Computed values

pseudomorphic Pd film on Re(0001)
functional: r2SCAN+rVV10
epitaxial strain vs. relaxed fcc (111) of the film material (tension > 0): 0.0 %

pseudomorphic Au on Zn(0001)
functional: r2SCAN+rVV10
epitaxial strain vs. relaxed fcc (111) of the film material (tension > 0): -10.5 %

pseudomorphic Pd film on Au(100)
functional: r2SCAN+rVV10
epitaxial strain vs. relaxed fcc (100) of the film material (tension > 0): 5.4 %

pseudomorphic Au film on Ir(110)
functional: r2SCAN+rVV10
epitaxial strain vs. relaxed fcc (110) of the film material (tension > 0): -6.5 %

pseudomorphic Zn on TiN(111) with a full monolayer of O on the next N sites
functional: r2SCAN+rVV10
lattice mismatch strain with respect to the film's own hcp (0001) (positive for a film in tension): 15.1 %
εxx = εyy relative to fcc (111) at equal atomic volume (positive = tension): 9.8 %

pseudomorphic Al film on Re(0001)
functional: r2SCAN+rVV10
epitaxial strain vs. relaxed fcc (111) of the film material (tension > 0): -2.5 %

pseudomorphic Ru on bare TaC(100)
functional: r2SCAN+rVV10
equi-biaxial in-plane strain referenced to volume-matched bcc (100) (positive = tensile): 5.3 %

pseudomorphic Pt film on Zr(0001)
functional: r2SCAN+rVV10
epitaxial strain vs. relaxed fcc (111) of the film material (tension > 0): 16.5 %

pseudomorphic Ru on a WS2 monolayer
functional: r2SCAN+rVV10
lattice mismatch strain with respect to the film's own hcp (0001) (positive for a film in tension): 17.6 %

pseudomorphic Al film on Ir(100)
functional: r2SCAN+rVV10
epitaxial strain vs. relaxed fcc (100) of the film material (tension > 0): -3.9 %

pseudomorphic Ti on bare ZrN(100)
functional: r2SCAN+rVV10
equi-biaxial in-plane strain referenced to volume-matched bcc (100) (positive = tensile): -0.4 %

pseudomorphic Au film on Al(110)
functional: r2SCAN+rVV10
epitaxial strain vs. relaxed fcc (110) of the film material (tension > 0): -2.7 %

pseudomorphic Re film on W(100)
functional: r2SCAN+rVV10
equi-biaxial in-plane strain referenced to volume-matched bcc (100) (positive = tensile): 2.7 %

pseudomorphic Ru film on Ir(110)
functional: r2SCAN+rVV10
εxx = εyy relative to fcc (110) at equal atomic volume (positive = tension): 1.7 %

pseudomorphic Mo film on Al(110)
functional: r2SCAN+rVV10
εxx = εyy relative to fcc (110) at equal atomic volume (positive = tension): 0.7 %

pseudomorphic Zn on a WS2 monolayer
functional: r2SCAN+rVV10
lattice mismatch strain with respect to the film's own hcp (0001) (positive for a film in tension): 22.2 %
εxx = εyy relative to fcc (111) at equal atomic volume (positive = tension): 16.6 %

coherently strained W film on bare MgO(100)
functional: r2SCAN+rVV10
in-plane biaxial strain relative to the film's own bulk bcc (100) (positive = tensile): -6.2 %

pseudomorphic Pd on monolayer MoS2
functional: r2SCAN+rVV10
epitaxial strain vs. relaxed fcc (111) of the film material (tension > 0): 15.3 %

pseudomorphic V film on Rh(110)
functional: r2SCAN+rVV10
εxx = εyy relative to fcc (110) at equal atomic volume (positive = tension): 1.1 %

pseudomorphic Ru film on the bare Ta-terminated θ-TaN(0001) surface
functional: r2SCAN+rVV10
lattice mismatch strain with respect to the film's own hcp (0001) (positive for a film in tension): 8.7 %

pseudomorphic Ag on Au(110)
functional: r2SCAN+rVV10
epitaxial strain vs. relaxed fcc (110) of the film material (tension > 0): 0.6 %

pseudomorphic Ni on Mo(100)
functional: r2SCAN+rVV10
epitaxial strain vs. relaxed fcc (100) of the film material (tension > 0): 28.3 %
equi-biaxial in-plane strain referenced to volume-matched bcc (100) (positive = tensile): 14.3 %

pseudomorphic Ta film on Pt(110)
functional: r2SCAN+rVV10
εxx = εyy relative to fcc (110) at equal atomic volume (positive = tension): -5.4 %

pseudomorphic Os film on Pd(110)
functional: r2SCAN+rVV10
εxx = εyy relative to fcc (110) at equal atomic volume (positive = tension): 1.9 %